Calculated properties

Fe2Ni(001) slab [Cmcm], 3.4 Å thick layer; GGA-PBEsol; theoretical VBM–CBM gap 0.0 eV
FeGa5Ru4(110) slab [P4/mmm], 8.4 Å thick layer; HSEsol (remark: doubtful: it includes the strain energy of another functional's geometry); specific surface energy 1.9 J/m^2
Au12InMg3 [P4/mmm], point defect Cd_Au (site 4 of 5), 1/24 substitution; r²SCAN; length of lattice vector a 4.100 Å; unit-cell parameter c 16.85 Å; average distance from the dopant site to its 12 nearest neighbors 2.939 Å; per-atom volume change ΔV/V0 0.604 %
CuTa2O6 [Imm2]; GGA-PBEsol (remark: doubtful); electron band mass 2.21 m₀
TaMo2CN2 [P-6m2], (11-20) surface, 4.3 Å film; HISS; density of states within about 0.2 eV of the Fermi energy 0.402 states/eV per atom
C3HfTaV(100) slab [I4mm], 4.7 Å thick layer; r²SCAN; specific surface energy 3.5 J/m^2
LiBa4Ta3O12 [Im-3m], neutral Li-on-Ta antisite, 40-atom cell; HISS (remark: doubtful); theoretical max. energy gap near EF 1.747 eV
Hf3Se [Cmcm]; r2SCAN+SOC; theoretical VBM–CBM gap 0.0 eV
La4YGa5 [P4/mmm], (110) surface, 7.8 Å film; HSE; work function φ 3.4 eV
AuIr2Ta2 [P4/mbm], point defect V_Au^{×}, 30-atom supercell, elemental reference states; r²SCAN; ΔEf 1.8 eV
BeHgS4Zn2 [R3m]; GGA-PBEsol; bulk modulus K 75 GPa
NbSb13Te21 [R3]; MVS; largest atomic spin magnetic moment 1.470 μ_B
PtRu [R-3m]; BLYP; density of states within about 0.4 eV of the Fermi energy 1.303 states/eV per atom
Hf3TiTa4Si4 [Amm2]; PET-OMAD-S (machine-learned potential); bulk modulus K 160 GPa
cubic perovskite BaMoO3, point defect La_Ba, 1/8 substitution; HSE; density of states within about 0.4 eV of the Fermi energy 0.313 states/eV per atom
GdScSi [I4/mmm]; HSE; magnetic moment per atom 2.6 μ_B/atom
Na2PdH4 [I4/mmm]; HSE; theoretical max. energy gap near EF 3.475 eV; theoretical energy gap between occupied and unoccupied states 3.475 eV
CuSbSn(11-20) slab [P3m1], 6.1 Å thick layer; LDA; work function φ 4.5 eV
Sc3IrRh2Sn3 [P-62m], (10-10) surface, 19.2 Å film; GGA-PBEsol; specific surface energy 1.5 J/m^2
C7Hf4Zr3 [Cm], point defect B_C (site 4 of 7), 1/21 substitution; PET-OMAD-S (machine-learned potential); energy of substitution 1.3 eV
Ac2MgO4(100) slab [I4/mmm], 9.8 Å thick layer; HSE; specific surface energy 1.1 J/m^2
AsHSr [R3m], point defect H_i^{×}, 36-site supercell; r²SCAN; max. displacement of host atoms 0.238 Å
hexagonal ditungsten trinitride, point defect O_N (3-fold site), 1/24 substitution; vdW-DF-C09; density of states within about 0.4 eV of the Fermi energy 0.378 states/eV per atom
CaSe2Sn [P4/mmm]; GGA-PBEsol; second-order elastic constant C44 16.20 GPa; Poisson's ratio (Voigt–Reuss–Hill average) 0.271; isotropic aggregate VP 4.300 km/s; S-wave velocity of the polycrystalline material 2.410 km/s; elastic-constant Debye temperature TD 269.6 K
Ni3Ru4, (100) slab, approximately 8 Å thick, {221} in cubic notation, with rhodium replacing the outermost ruthenium; LDA; theoretical VBM–CBM gap 0.0 eV
Fr2HgF2Cl2 [I4/mmm], (100) surface, 7.4 Å film; GGA-PBEsol; electron affinity 3.3 eV
HgTl [Pm-3m]; r2SCAN+SOC; density of states within about 0.2 eV of the Fermi energy 0.552 states/eV per atom; mean Fermi velocity ⟨vF⟩ 10.18 10⁵ m/s
Pd3Al [P4/mbm], neutral Pd vacancy (site 2 of 3), 32-atom cell, Al-rich; r²SCAN (remark: doubtful); ΔEf 0.7 eV
In2NiY6 [P-62m], point defect V_Y^{×} (14-fold site), 27-site supercell; r2SCAN+SOC; density of states within about 0.4 eV of the Fermi energy 1.115 states/eV per atom
N2RbV [Fd-3m]; GGA-PBEsol; enthalpy of formation -0.8 eV/atom
FHLa2Se2 [P-6m2], point defect V_La^{×} (next to 3 F), 24-site supercell; r²SCAN (remark: doubtful: the moment doesn't fit the electron count, so bands are partly filled on this k-mesh); total magnetization of the cell 0.837 μ_B; largest atomic spin magnetic moment 0.099 μ_B
Ti3Cu4Ge2 [P-62m]; MACE-MPA-0 (machine-learned potential); volume per atom 14 Å3/atom